DFT results

DFT-r2SCAN predicts that palladium chromium oxide (PdCr2O4) (space group I41/amd, No. 141) has a magnetization M of 0.57 μ_B/atom. DFT-r2SCAN predicts that lithium aluminum chromium nitride (Li3AlCrN4) (space group I-4, No. 82) has a magnetization M of 0.00 μ_B/atom.